DFT results

P63mc AlN(10-10) on Pnma LaYO3(110) | r2SCAN+rVV10 with HSE06 band edges | valence offset (film less substrate): 0.60 eV | conduction offset (film less substrate): -0.11 eV
Ca(111)/B-terminated W₂B(001) | r2SCAN+rVV10 | work of separation: 2.37 J/m² | work of adhesion (at most twice the metal's surface energy): 1.12 J/m² | contact angle: 0 degrees | spacing: 1.81 Å
β-MoTe₂(001)/InGaO₃(101̄2) | r2SCAN+rVV10 (remark: this method failed a lab check: work of separation) | work of separation: 0.45 J/m²
Pt₂Si/diamond(110) interface | r2SCAN with HSE06 band edges (remark: this method failed its lab check) | electron barrier: 4.07 eV | hole barrier: 1.22 eV
crystalline IrNb on amorphous Al2O3 with 7 O/nm² between them | DFT (r2SCAN) (remark: a learned potential made the glass) | work function of the parted electrode: 4.892 eV | unrelaxed work of separation: 2.574 J/m²
crystalline Mo₃Ti on an a-Al₂O₃ substrate, with 2 O/nm² at the interface | r2SCAN with HSE06 band edges (remark: a learned potential made the glass; doubtful) | hole barrier: 4.234 eV
Zr(0001)/Sr-terminated SrHfO₃(101) | r2SCAN+rVV10 with HSE06 band edges | electron barrier: 1.32 eV
graphite/single-layer SnS₂ | r2SCAN+rVV10 | unrelaxed work of separation: 0.296 J/m² | spacing: 3.395 Å | work function of the contact: 4.414 eV | change of vacuum level on adding the sheet: 0.783 eV
Fe₃Al(100)/PbZrO₃(001) stack | r2SCAN+rVV10 with HSE06 band edges (remark: this method failed a lab check: a barrier's change between two metals on one substrate) | electron barrier: 0.80 eV | hole barrier: 2.73 eV
Hf(0001)/Ni₂Si(101) | r2SCAN+rVV10 | spacing: 1.86 Å
amorphous La0.7Lu0.3O1.09N0.27 on GaN | r2SCAN with hybrid band edges (remark: a learned potential made the glass) | hole barrier: -0.519 eV
Ir(111)/NaCl(110) | r2SCAN+rVV10 | spacing: 2.64 Å